Calculated properties

We ran r2SCAN on the (010) Cu2S3Sn surface (space group Fdd2) (17.1 Å thin film) and found that its average nearest-neighbor distance is 2.298 Å, its z_max − z_min of the slab's atomic positions is 15.69 Å and its closest atom–atom distance is 2.208 Å.
We ran PBEsol on a slab cut parallel to the (100) plane of AgRh2Sn2 (film thickness ~11 Å, plane indexed on the ordered lattice, Pd replacing the outermost Rh atoms) and found that its average nearest-neighbor distance is 2.709 Å, its out-of-plane distance between the outermost atoms is 9.935 Å and its first-neighbor distance from a substitutional site to the film's host atoms is 2.655 Å.
When the (010) surface of Hf2ZrCoCu2Al3 (space group Amm2) (22.3 Å film) is calculated with r2SCAN, the average nearest-neighbor distance is 2.506 Å, the z_max − z_min of the slab's atomic positions is 20.89 Å and the closest atom–atom distance is 2.349 Å.
We ran PBEsol on the (100) Fe2Ge2Yb surface (space group I4/mmm) (7.7 Å thin film) and found that its average nearest-neighbor distance is 2.449 Å, its z_max − z_min of the slab's atomic positions is 6.303 Å and its closest atom–atom distance is 2.304 Å.
When the (100) Mo4NbTa2W2 surface (space group C2/m) (12.8 Å thin film) is calculated with r2SCAN, the average nearest-neighbor distance is 2.687 Å, the z_max − z_min of the slab's atomic positions is 11.82 Å and the closest atom–atom distance is 2.541 Å.
When the (11-20) Ga4MgYb surface (space group P-6m2) (6.5 Å thin film) is calculated with r2SCAN, the average nearest-neighbor distance is 2.743 Å, the z_max − z_min of the slab's atomic positions is 4.786 Å and the closest atom–atom distance is 2.528 Å.
When the (010) surface of Ca2ScBiO6 (space group P21/c) (11.5 Å film) is calculated with HSE06, the average nearest-neighbor distance is 2.088 Å, the z_max − z_min of the slab's atomic positions is 10.67 Å and the closest atom–atom distance is 1.892 Å.
When the (110) Rh3TaTi2 surface (space group P4/mmm) (8.2 Å thin film) is calculated with r2SCAN, the average nearest-neighbor distance is 2.594 Å, the z_max − z_min of the slab's atomic positions is 6.734 Å and the closest atom–atom distance is 2.493 Å.
We ran PBEsol on the (10-10) surface of CoPt3 (space group R-3m) (7.8 Å film) and found that its average nearest-neighbor distance is 2.564 Å, its z_max − z_min of the slab's atomic positions is 7.050 Å and its closest atom–atom distance is 2.380 Å.
When the (11-20) Bi2LaY surface (space group R-3m) (6.8 Å thin film) is calculated with r2SCAN, the average nearest-neighbor distance is 3.154 Å, the z_max − z_min of the slab's atomic positions is 4.841 Å and the closest atom–atom distance is 3.078 Å.
When the (110) Ca5Pd4Rh surface (space group P4/mmm) (7.4 Å thin film) is calculated with r2SCAN, the average nearest-neighbor distance is 2.934 Å, the z_max − z_min of the slab's atomic positions is 5.140 Å and the closest atom–atom distance is 2.804 Å.
When the (101) surface of Y3CuZn2 (space group P4/mmm) (6.6 Å film) is calculated with r2SCAN, the average nearest-neighbor distance is 2.827 Å, the z_max − z_min of the slab's atomic positions is 6.164 Å and the closest atom–atom distance is 2.556 Å.